La2Au4ZnGa3 in P-4m2 | vdW-DF3-opt1 | N(E) within ~0.4 eV of EF: 0.593 states/eV per atom
ScPt5Pd2 in I4/mmm | vdW-DF-C09 | N(E) within ~0.4 eV of EF: 0.910 states/eV per atom
Ca4La2As3O2 in I4/mmm, neutral interstitial O, 44-atom cell | r2SCAN meta-GGA (remark: doubtful) | N(E) within ~0.4 eV of EF: 0.149 states/eV per atom
NbTaW7 in Fmm2 | DFT (PBEsol) | N(E) within ~0.4 eV of EF: 0.409 states/eV per atom | mixing enthalpy with respect to I4/mmm NbW8 and I4/mmm NbTa8: -33.35 meV per atom
Ca2Ni3AlSi4 in P-4m2 | DFT (PBEsol) | N(E) within ~0.4 eV of EF: 0.405 states/eV per atom
TiAl3 in Fmmm | HSE06 hybrid DFT | N(E) within ~0.4 eV of EF: 0.342 states/eV per atom
Pt5Pd3 in P4/mmm, neutral missing Pt atom (site 2 of 3), 32-atom cell | SG4 | N(E) within ~0.4 eV of EF: 1.533 states/eV per atom
Ag2Cu2Al3 in R3m | r2SCAN meta-GGA | N(E) within ~0.4 eV of EF: 0.259 states/eV per atom
Heusler FeCo2Ge in Fm-3m, Cr at the Co position, 1 in 16 | r2SCAN+rVV10 (remark: doubtful) | N(E) within ~0.4 eV of EF: 0.246 states/eV per atom | spin polarisation near the Fermi level: 45.68 % | net spin magnetisation per cell: 45 μ_B | largest on-site spin moment: 3.145 μ_B
FeCo7Ni2 in P3m1 | r2SCAN meta-GGA | N(E) within ~0.4 eV of EF: 0.753 states/eV per atom | spin polarisation near the Fermi level: -66.49 % | largest on-site spin moment: 2.738 μ_B
TaMoCo5Al in Amm2, neutral Co antisite on the Mo site, 32-atom cell | r2SCAN+rVV10 (remark: doubtful: the cells may be in different spin or electronic states, so their differences needn't come from the stated change) | N(E) within ~0.4 eV of EF: 0.689 states/eV per atom | spin polarisation near the Fermi level: -13.56 % | net spin magnetisation per cell: 5.497 μ_B
HfPd14Al in P4/mmm, neutral C interstitial, 32-atom cell | DFT (PBEsol) | N(E) within ~0.4 eV of EF: 0.852 states/eV per atom
Ba2Au3 in R-3m, neutral Ba vacancy, 35-atom cell | DFT (PBEsol) | N(E) within ~0.4 eV of EF: 0.480 states/eV per atom
L12 TiRh3 | DFT-LDA | N(E) within ~0.4 eV of EF: 0.852 states/eV per atom
Sc2BiS in R-3m | r2SCAN+rVV10 | N(E) within ~0.4 eV of EF: 0.487 states/eV per atom
Hf4RhCu in P4/mmm, neutral missing Hf atom (next to 4 Cu and 9 Hf), 24-atom cell | mBEEF | N(E) within ~0.4 eV of EF: 0.838 states/eV per atom
RuNi2Pt2Pd in I-4m2 | HSE12 (remark: doubtful: the cells may be in different spin or electronic states, so their differences needn't come from the stated change) | N(E) within ~0.4 eV of EF: 0.338 states/eV per atom
AuSb in Fm-3m, neutral Ar interstitial, 32-atom cell | r2SCAN meta-GGA (remark: doubtful) | N(E) within ~0.4 eV of EF: 0.406 states/eV per atom
Cu8In3Sn in P3m1, neutral In-on-Cu antisite (site 1 of 4), 36-atom cell | SOGGA | N(E) within ~0.4 eV of EF: 0.270 states/eV per atom
corundum-type Ti2O3 in R-3c | MS1 | N(E) within ~0.4 eV of EF: 0.367 states/eV per atom
Bi2Sb2SeTe5 in Imm2 | HSE06 hybrid DFT | N(E) within ~0.4 eV of EF: 0.475 states/eV per atom
La2Rh4GaSn3 in C222, As at the Sn position (4-fold site), 1 in 9 | HSE06 hybrid DFT | N(E) within ~0.4 eV of EF: 0.491 states/eV per atom
NbPd2Al3 in P4/mmm, Hf substituting for Nb, 1 in 4 | DFT-LDA | N(E) within ~0.4 eV of EF: 0.381 states/eV per atom
La8Sb2Te4SeS in C2/m | HSE06 hybrid DFT | N(E) within ~0.4 eV of EF: 0.410 states/eV per atom
La2Pd3ZnGe4 in P-4m2, neutral Pd vacancy (4-fold site), 30-atom cell | DFT (PBEsol) | N(E) within ~0.4 eV of EF: 0.430 states/eV per atom
HfZr3Al2C2 in P3m1, F at the C position (next to 6 Zr), 1 in 8 | DFT (PBEsol) | N(E) within ~0.4 eV of EF: 0.414 states/eV per atom
La2Ir4CuSi3 in P-4m2, neutral missing Si atom (5-fold site), 30-atom cell | DFT (PBEsol) | N(E) within ~0.4 eV of EF: 0.485 states/eV per atom
Y2Sc4Sn3O2 in I4/mmm, Ge at the Sn position (8-fold site), 1 in 9 | DFT (PBEsol) (remark: doubtful: it relaxed to a cell whose proportions differ from the given one's by over 8%) | N(E) within ~0.4 eV of EF: 0.510 states/eV per atom
IrRu3Pt2Ni2Si8 in Cm | r2SCAN meta-GGA | N(E) within ~0.4 eV of EF: 0.384 states/eV per atom | mixing enthalpy with respect to Amm2 Ir2PtNiSi4 and Amm2 Ru2PtNiSi4: -6.052 meV per atom
V2HfTa2C5 in R3m, neutral missing vanadium atom (site 1 of 2), 40-atom cell | r2SCAN+SOC | N(E) within ~0.4 eV of EF: 0.332 states/eV per atom
Hf6PtSe2 in P31m, I at the Se position, 1 in 12 | r2SCAN+SOC | N(E) within ~0.4 eV of EF: 0.536 states/eV per atom
IrB in Cmcm, Co substituting for Ir, 1 in 16 | HSE06 hybrid DFT | N(E) within ~0.4 eV of EF: 0.085 states/eV per atom